## Sr₂Au₃Ga (space group Pmm2, orthorhombic), point defect Al_Ga, 1/4 substitution
r2SCAN results
near-Fermi-level density of states (DOS, window half-width ≈ 0.4 eV): 0.501 states/eV per atom

## Hf₅NbN₆ (space group R32, rhombohedral), point defect Nb_Hf× (site 2 of 2), supercell of 48 atoms
HSE06 results
near-Fermi-level density of states (DOS, window half-width ≈ 0.4 eV): 0.241 states/eV per atom

## In2Ga4Te5Se (space group Cm)
r2SCAN+D3(BJ) results
CBM effective mass: 0.20 m0

## Sc₄ZrN₄ (space group I4/m, tetragonal)
HSEsol+SOC results
near-Fermi-level density of states (DOS, window half-width ≈ 0.4 eV): 0.278 states/eV per atom

## Ti₂Ni₃Si₄ (space group P-3m1, trigonal)
PBEsol results
remark: without LO-TO splitting
highest-frequency Γ mode without LO–TO splitting: 366 cm^-1

## TaW₂Mo₈ (space group C2/m, monoclinic), (001) facet, 5.9-Å-thick slab
EAM (force field) results
surface formation energy: 2.90 J m-2

## Sc2SbBi (space group P63/mmc)
MACE-MPA-0 (machine-learned potential) results
Voigt–Reuss–Hill shear modulus: 35.70 GPa
Young's modulus (Voigt–Reuss–Hill average): 90.15 GPa
elastic stiffness constant C11: 98.20 GPa
elastic stiffness constant C12: 37.05 GPa
elastic stiffness constant C13: 50.30 GPa
elastic stiffness constant C33: 99.22 GPa

## CaCoMnGe₂ (space group I-4m2, tetragonal), (100) facet, 3.9-Å-thick slab
PBEsol+SOC results
near-Fermi-level density of states (DOS, window half-width ≈ 0.2 eV): 0.755 states/eV per atom
maximum local spin moment: 3.273 Bohr magnetons
maximum on-site orbital magnetic moment (absolute value): 0.028 Bohr magnetons

## Zn₂SiO₄ phase II, point defect Ru_Zn, 1/16 substitution
r2SCANh results
remark: doubtful: a missing or small moment may come from starting with too little spin, or none
M_tot per cell: 2 Bohr magnetons
maximum local spin moment: 1.619 Bohr magnetons

## CaAl4O7 (space group C2/c), Fe substituting for Al (site 2 of 2), 1 in 16
r2SCAN results
remark: doubtful: the cell isn't fully relaxed
M_tot per cell: 5 Bohr magnetons
maximum local spin moment: 3.832 Bohr magnetons

## PbS₂ (space group Pa-3, cubic), (001) facet, 10.3-Å-thick slab
PBEsol results
surface formation energy: 0.21 J m-2

## ordered Ge₂.₇₅Si₀.₂₅C (space group Pm, monoclinic), point defect Siᵢ×, pure-element reservoirs, 48-atom supercell
MACE-MPA-0 (machine-learned potential) results
E_form: 2.26 eV